First-principles data

When the Au-rich antiphase boundary on (1 1 1) with displacement vector 1/2[1 0 0] in fluorite AuAl2 is calculated with PBEsol with spin–orbit coupling + Landauer transport (remark: the same calculation in r2SCAN missed its lab check on pure metals' clean boundaries), the area-normalized resistance is 1.12 fΩ m², the R̄ is 44.2 % and the area-normalized Landauer conductance is 0.3936 ×10¹⁵ S/m².

When the Σ17 (334)[1-10] symmetric tilt grain boundary in CsCl-type RuAl is calculated with r²SCAN + Landauer transport (remark: this method missed its lab check on pure metals' clean boundaries), the area-normalized resistance is 0.942 fΩ m², the R̄ is 56.6 % and the area-normalized Landauer conductance is 0.6008 ×10¹⁵ S/m².

We ran r²SCAN + Landauer transport on the HCP Ru (0001)/BCC Mo (110) heterostructure (the lowest in energy of 3 small samples, listed from the bottom up, matched at 15:14 surface cells, strained by up to 1.4%, each crystal's close-packed rows turned from the last one's by 11°, with about 50% of the atoms exchanged at random between the two interfacial planes) (remark: this method missed its lab check on sharp joins of pure metals; the mixing is imposed, and needn't be stable) and found that its area-normalized resistance is 0.912 fΩ m², its average reflection probability R for electrons incident from the lower Ru side is 63.3 %, its mean electron reflection probability for incidence from the upper Mo is 48.2 % and its area-normalized Landauer conductance is 0.6112 ×10¹⁵ S/m².

When Rh substituting for Al at the asymmetric 52.2° grain boundary (3 -4 0)/(2 -11 10) (Σ75) in CsCl-type RhAl (lowest arrangement found, 3.01 antisite atoms per nm²) is calculated with LAK + Landauer transport (remark: the same calculation in r2SCAN missed its lab check on pure metals' clean boundaries), the area-normalized resistance is 5.27 fΩ m², the average electron reflection coefficient, incident from the (3 $\bar{4}$ 0) grain is 68.2 %, the average electron reflection coefficient, incident from the (2 $\bar{1}$1 10) grain is 68.0 % and the area-normalized Landauer conductance is 0.1291 ×10¹⁵ S/m².